DFT results

| crystal | case | method | remark | length of the new Al-S bond in the product [Å] |
|---|---|---|---|---|
| AlN(101̄0) with every surface Al capped by one NH₂ and every surface N by one H | reaction NH2* + H2S → SH* + NH3 (surface group's replacement), 0.93 nm² cell | r²SCAN+rVV10 | - | 2.27 |
| a-Al₂O₃ with an OH site density of 7.2 sites/nm² | reaction OH* + OctSH → C8H17S* + H2O (OctSH = 1-octanethiol), 2.22 nm² cell | r²SCAN+rVV10 | one patch of a glass that a learned potential made; the slab has a lower form | 2.22 |